GGA-PBEsol predicts that Sn₅Si₃Ge₂ [No. 8] has an energy of formation of 0.1 eV per atom. PET-OMat-S (machine-learned potential) predicts that Ho₂Fe₆BC₃ [No. 187] has an energy of formation of -0.2 eV per atom. GGA-PBEsol gives ScV₂B₆ (scandium vanadium boride) [No. 191] an energy of formation of -0.8 eV per atom. r²SCAN gives Hf₅Rh₄Cu intermetallic [No. 123] an energy of formation of -0.7 eV per atom. GGA-PBEsol predicts that VPd₃ intermetallic [No. 194] has an energy of formation of -0.3 eV per atom. optB88-vdW predicts that MgScIr₂Ga₂ intermetallic [No. 164] (remark: doubtful: it includes the strain energy of another functional's geometry) has an energy of formation of -0.6 eV per atom. optB88-vdW predicts that Ag₂In₃ intermetallic [No. 12] (remark: doubtful: it relaxed to a cell whose proportions differ from the given one's by over 8%) has an energy of formation of 0.0 eV per atom. DFT-LDA predicts that In₃GaAl₄Sb₈ (indium gallium aluminum antimonide) [No. 6] (remark: doubtful: it includes the strain energy of another functional's geometry) has an energy of formation of -0.1 eV per atom. DFT-LDA predicts that a sheet of Mo4S5Se2Te [Pm] (1 layer) (remark: doubtful: it includes the strain energy of another functional's geometry) has an energy of formation of -0.8 eV per atom. MS-PBEl gives a sheet of TiMo2S6 [Cm] (1 layer) (remark: doubtful: it includes the strain energy of another functional's geometry) an energy of formation of -0.9 eV per atom. r2SCAN+SOC gives TiTaZnC (titanium tantalum zinc carbide) [No. 160] (remark: doubtful: it includes the strain energy of another functional's geometry) an energy of formation of -0.6 eV per atom. WC gives Cs₂ZnSnTe₃Se [No. 8] (remark: doubtful: it includes the strain energy of another functional's geometry) an energy of formation of -0.7 eV per atom. HSE gives Hf₂ZrC₂N [No. 164] (remark: doubtful: it includes the strain energy of another functional's geometry) an energy of formation of -1.4 eV per atom. rMS-RPBEl predicts that LaYGa₂Al₂ intermetallic [No. 164] (remark: doubtful: it includes the strain energy of another functional's geometry) has an energy of formation of -0.6 eV per atom. PET-OMat-S (machine-learned potential) gives ScHfSn intermetallic [No. 129] an energy of formation of -0.5 eV per atom. BLYP predicts that lanthanum(III) tungstate [No. 15] (remark: doubtful: it includes the strain energy of another functional's geometry) has an energy of formation of -2.9 eV per atom. In the lab, it shows a formation enthalpy of -4540 kJ/mol. PET-OMat-S (machine-learned potential) predicts that Sc₂IrNiPt₂ intermetallic [No. 12] has an energy of formation of -0.8 eV per atom. r²SCAN predicts that MgCd3Zn2S6 [P31m] has an energy of formation of -1.0 eV per atom. r²SCAN gives Nb₄WSi₃ (niobium tungsten silicide) [No. 140] an energy of formation of -0.6 eV per atom. PET-OMat-S (machine-learned potential) gives Co₃CuAu₄In₄ intermetallic [No. 10] an energy of formation of 0.0 eV per atom. MS-B86bl gives BaLa3 [R-3m] (remark: doubtful: it includes the strain energy of another functional's geometry) an energy of formation of 0.1 eV per atom. MACE-MPA-0 (machine-learned potential) gives CuAg₂O (copper silver oxide) [No. 12] an energy of formation of -0.1 eV per atom. GGA-PBEsol predicts that Rh₂PdSi₂ (rhodium palladium silicide) [No. 127] has an energy of formation of -0.8 eV per atom. GGA-PBEsol predicts that Hf₂RuPdBi₂ intermetallic [No. 122] has an energy of formation of -0.5 eV per atom. PBEsol+D3(BJ) gives Cs₂KRbAs₆ (cesium potassium rubidium arsenide) [No. 42] (remark: doubtful: it includes the strain energy of another functional's geometry) an energy of formation of -0.3 eV per atom. vdW-DF3-opt1 gives K₂CuIrH₆ (potassium copper iridium hydride) [No. 164] (remark: doubtful: it includes the strain energy of another functional's geometry) an energy of formation of -0.3 eV per atom. MACE-MPA-0 (machine-learned potential) predicts that Y₃PdAl₅ intermetallic [No. 189] has an energy of formation of -0.7 eV per atom. HSE predicts that Mg₅Se₂S₂Te [No. 8] has an energy of formation of -1.3 eV per atom. HSE gives magnesium metavanadate [No. 12] (remark: doubtful: it includes the strain energy of another functional's geometry) an energy of formation of -2.6 eV per atom. Measurements on it find a formation enthalpy of -526.19 kcal/mol (298 K). mBEEF gives CdPbO₃ (cadmium lead oxide) [No. 148] (remark: doubtful: it includes the strain energy of another functional's geometry) an energy of formation of -1.1 eV per atom. r2SCAN+rVV10 predicts that Cr₂₃C₆ (chromium carbide) [No. 225] has an energy of formation of 0.1 eV per atom. When it is measured, the formation enthalpy is -328.44 kJ/mol, or -0.11738 eV/atom (298 K). HSE gives LaScNi₂Sn₂ intermetallic [No. 164] an energy of formation of -0.8 eV per atom.